Crystal; Theory; Remark; Result
MAX-phase Zr₂InN (0001) on top of trigonal ZrSe₂ (0001); r2SCAN+rVV10; this method failed a lab check: work of separation; work of separation 2.01 J/m²
orthorhombic AlO₂H (100)/cubic InP (100) interface, fit 2; r2SCAN+rVV10 with HSE06 band edges; -; "valence offset (film less substrate) -3.42 eV; conduction offset (film less substrate) 3.05 eV"
bct In (001)/tetragonal Cu₂ZnSiTe₄ (001) contact; r2SCAN+rVV10 with HSE06 band edges; this method failed a lab check: a barrier's change between two metals on one substrate; "electron barrier 0.388 eV; hole barrier 0.490 eV"
rhombohedral GeTe (11-20)/cubic Cs₂SnCl₆ (110) interface; r2SCAN+rVV10 with HSE06 band edges; -; "valence offset (film less substrate) 3.55 eV; conduction offset (film less substrate) 0.334 eV"
WGe₂/CdSe (0001); r2SCAN with HSE06 band edges; "this method failed a lab check: a barrier's change between two contacts on one III–V crystal; this method failed a lab check: a barrier's change between two nitrides or other such compounds on Si or Ge"; "electron barrier -0.605 eV; hole barrier 2.02 eV"
3C-Ag (100) on top of cubic RbH (100); r2SCAN+rVV10; -; "shortest distance across 2.01 Å; interface dipole 3.66 eV"
Fm-3m MgSe(100) on I-42d CuGaS2(110); r2SCAN+rVV10 with HSE06 band edges; -; "valence offset (film less substrate) -0.791 eV; conduction offset (film less substrate) -0.438 eV"
monoclinic CuNbO₃ (110) on top of tetragonal TeO₂ (101); r2SCAN+rVV10; -; "work of separation 0.752 J/m²; shortest distance across 1.87 Å; interface dipole 1.10 eV"
cubic GaAs (110) on top of cubic CdTe (110); r2SCAN+rVV10; -; "work of separation 0.401 J/m²; shortest distance across 2.54 Å; interface dipole 0.176 eV"
orthorhombic Si₂CN₄ (100)/hexagonal MgTe (10-10) interface; r2SCAN+rVV10 with HSE06 band edges; -; "valence offset (film less substrate) -2.29 eV; conduction offset (film less substrate) 0.368 eV"
IrTe₂–monolayer BiOI interface; r2SCAN+rVV10; -; "spacing 3.67 Å; work function of the contact 5.14 eV"
fcc Ni (110)/trigonal GeO₂ (10-11) contact; r2SCAN+rVV10 with HSE06 band edges; this method failed a lab check: a barrier's change between two metals on one substrate; "electron barrier 1.04 eV; hole barrier 4.39 eV"